Computed values

4H-SiC(0001), with one H on each top Si atom, after adsorbing 24.4 O per nm², reaction O(g) → O(surface), 0.98 nm² surface cell by HSE06//r²SCAN+rVV10 (remark: r2SCAN+rVV10 missed its lab check on metals; a rebuilt layer, which a real surface needn't reach; on the hexagonally stacked one of this polytype's two terraces) → mean reaction energy between zero coverage and this coverage -6.27 eV
the reaction CH3O* → CH3* + O* on Al/Rh-terminated RhAl(110) by harmonic transition-state theory on r²SCAN+rVV10//rev-vdW-DF2 (remark: the same calculation in rev-vdW-DF2 missed its lab check on barriers) → log10(k_f/s⁻¹) at 200 °C -0.5, log10(k_f/s⁻¹) at 300 °C 1.9, log10(k_f/s⁻¹) at 400 °C 3.5, log10 of the reverse rate coefficient in s⁻¹ per surface site at 300 °C, for unit coverages of the reacting species -2.8
MgCl2 (10-14), reaction Mg* + 2 Cl* + 2 PEt3(g) → Mg vacancy + MgCl2(PEt3)2(g) at a top Mg atom (originally bonded to 5 Cl), 1.56 nm² surface cell by RPBE//r²SCAN+rVV10 (remark: not checked against measurements) → net reaction energy per atom removed 0.52 eV
Nb-substituted InGaZnO4 (R3m, 25% of the In sublattice, 3.1×10²¹ cm⁻³), crystal with Ga and Zn in separate layers, periodic array of neutral dopants, at the undoped r2SCAN lattice, a competing form, site symmetry m by r²SCAN (remark: not checked against measurements) → ΔE relative to the most stable form with 3m site symmetry -0.01 eV, mean nearest-neighbour distance of niobium 2.156 Å, shortest nearest-neighbour bond length at the niobium atom 2.120 Å, maximum Nb–ligand bond length 2.190 Å, off-site displacement of the niobium atom 0.22 Å, net magnetic moment per dopant 1.66 μ_B
pyrrole adsorbed on amorphous SiO2 with 4.1 Si-CH3 per nm², 0.69 intact molecules per nm² by ωB97M-V//r²SCAN+rVV10 (remark: not checked against measurements; one small patch, and a learned potential made the glass) → binding energy to the surface (negative if bound) -0.74 eV
Rh (space group Fm-3m), free-standing 0.83 nm diameter [100] nanowire, 15 atoms per repeat, 300 K, current along the wire by r²SCAN (remark: not checked against measurements; magnetic here, unlike the bulk, perhaps spuriously; functionals differ widely on its moments; a lower magnetic state may have been missed) → ballistic conductance 7.07 G₀, Sharvin conductance per unit area 1.01 ×10¹⁵ S/m², Sharvin conductance per unit area relative to the bulk value 0.424, conductivity ratio σ/σ_bulk assuming equal, constant relaxation times 0.273, G↑/(G↑ + G↓) in the ballistic limit (↑ = majority spin) 44 %
amorphous-phase InGaZnO4, In atom (with a share of the trapped electrons; neighbours O at 2.11, 2.11, 2.13 and 2.28 Å; nearest metal In at 3.11 Å; 2.1 Å from the defect) at an O vacancy (charge 0; the missing O was bonded to 2 In, 1 Ga and 1 Zn; nearest metals In at 1.9 Å, Zn at 2.0 Å, Ga at 2.0 Å, In at 2.1 Å and Zn at 3.3 Å) by HSE06 ΔSCF on r²SCAN geometries (remark: not checked against measurements; a learned potential made the glass) → In 3d core-level shift (CLS) from the mean In binding energy in the pristine film -0.20 eV
the reaction Cu(hfac)* + O* → Cu(CF3C(O)CC(CF3)O)* + OH* on Cu(111), hfac: hexafluoroacetylacetonate by rev-vdW-DF2 (remark: this method missed its lab check) → activation energy E_a (reference: reactants adsorbed separately) 1.69 eV
B impurity at the (11-24) symmetric tilt boundary with [1-100] tilt axis in hexagonal close-packed Ru, preferred interstitial site, areal solute density 1/0.65 nm⁻² by r²SCAN (remark: this method missed its lab check) → energy change on moving the solute from an interstitial site in bulk Ru to the segregation site -2.31 eV
reaction Co(CO)3(NO)(g) + 9/2 SiH2I2(g) → CoSi2(s) + 5/2 SiI2(g) + 3 CO(g) + NH3(g) + H2O(g) + 4 HI(g) by ωB97M-V with measured sublimation enthalpies and rev-vdW-DF2's formation energy of the solid (remark: this method missed its lab check) → enthalpy of reaction at 298 K 0.87 eV
an O vacancy near the interface of amorphous Al2O3 on amorphous InGaZn4O7, 3.7 Å into the amorphous InGaZn4O7 from interface 1, at a site bonded to 1 In + 3 Zn by TASK (remark: one site in one model; shallow levels aren't counted; a lower structure may be missing) → most stable defect charge state with the Fermi energy at the amorphous InGaZn4O7 valence-band edge 2 e, stable charge state at the CBM of amorphous InGaZn4O7 0.00 e
CN adsorbed on Al/Ni-terminated NiAl(110) precovered with 6.4 CN per nm², 0.94 nm² cell by r²SCAN+rVV10//rev-vdW-DF2 (remark: the same calculation in rev-vdW-DF2 missed its lab check on clean surfaces; the layer rearranges into a higher form than its reference, and a lower one may exist) → formation energy E_f with respect to gaseous CH4, NH3 and H2 3.51 eV, change in adsorption energy relative to the clean surface (positive = weaker binding) 1.13 eV
additional lanthanum atom in the amorphous Al2SiO5 matrix, electron chemical potential at midgap by DD-PBE0 on r²SCAN geometries (remark: not checked against measurements; a learned potential made the glass) → q of the most stable charge state 3 e
HCOOH/Mo(110) by RPBE//rev-vdW-DF2 (remark: the same calculation in rev-vdW-DF2 missed its lab check) → ΔE_ads (negative for stable adsorption) -0.67 eV, formation energy E_f with respect to gaseous H2O, CH4 and H2 1.46 eV
the reaction WF* → W* + F* on W(110) by rev-vdW-DF2 (remark: this method puts whole depositions too far uphill) → reaction energy relative to isolated adsorbed species, without coadsorbate interactions 0.62 eV
bare Si(100), with buckled dimers (p(2×2)), reaction Si2H6 → SiH2(SiH3)* + H*, 1.18 nm² cell, gas at 10 Pa by transition-state theory on r²SCAN+rVV10 (remark: this method missed its lab check on sticking probabilities; a lower path may exist; the product can fall back, so it assumes a further step that takes 1 s) → log10(net TOF / s⁻¹) at 150 °C, without competing reactions 4.5, log10(net TOF / s⁻¹) at 250 °C, without competing reactions 4.2, log10(net TOF / s⁻¹) at 350 °C, without competing reactions 3.7, log10(net TOF / s⁻¹) at 450 °C, without competing reactions 2.6
cyclo[CH2CH2CH2CH2CH2] adsorbed on Si-terminated NbSi2(10-12) by detailed balance with unit sticking on rev-vdW-DF2 (remark: this method missed its lab check on binding energies) → log10 of the desorption rate constant in s⁻¹ at 200 °C 11.5, log10 of the desorption rate constant in s⁻¹ at 300 °C 12.2, log10 of the desorption rate constant in s⁻¹ at 400 °C 12.6
amorphous Si3N4 with 4.3 × 10¹⁴ F/cm² and 4.3 × 10¹⁴ NH/cm², reaction N-H* + RuO4 → N-RuO3(OH)*, 1.16 nm² supercell by r²SCAN+rVV10 (remark: not checked against measurements; a structure isn't fully relaxed; its edge-sharing tetrahedra may be unusually reactive; one patch of a glass that a learned potential made; the slab has a lower form) → ΔE_r for forming the adsorbed products from the non-interacting reactants 0.54 eV
gaseous W(CF3)F5⁻, doublet, anion of: pentafluoro(trifluoromethyl)tungsten by ωB97X-D3(BJ) → vibrational zero-point energy 0.649 eV
CuAl2 (space group I4/mcm), free-standing 0.57 nm thick (110) film, 5 atomic layers, both faces Al-terminated and cut 1.35 Å above the next Al layer by RPBE on rescaled r²SCAN geometries → Fermi-level DOS per atom 0.603 states/(eV atom)
oxygen vacancy in TiN(001)/amorphous Ta2O5/TiN(001) capacitor stack with 5.2 nm⁻² of additional oxygen, d = 1.9 Å from the electrode's outermost plane, interface 2, 1 Ta + 1 Ti coordination, 8.6×10¹³ cm^-2 by HSE06 (remark: one site in one model; only metastable here) → Bader charge transfer from defect to electrode, in electrons gained by the electrode 0.81
noncentrosymmetric orthorhombic Pca2₁ polymorph of HfO2, coherently strained (001) film, -3% biaxial, single ferroelectric domain, 1-axis long, 3-axis parallel to the fluorite-referenced polarization by LDA (remark: not checked against measurements) → clamped-film piezoelectric coefficient d33,f along the film normal -1.35 pm/V
reaction H2O2 + Si2H6 → SiH3(OOH) + SiH4 in aqueous solution, 1 M undissociated species in pure water, implicit solvent only by r²SCAN-D4/SMD//B3LYP-D4 (remark: checked against only a few measurements) → ΔG of reaction (25 °C) -58.6 kJ mol⁻¹
the gas-phase dissociative ionization e⁻ + WBr5 → WBr4 + Br⁺ + 2 e⁻ by PBE0-D3(BJ)//ωB97X-D3(BJ) (remark: not checked against measurements) → thermochemical threshold E_th(0 K) 13.84 eV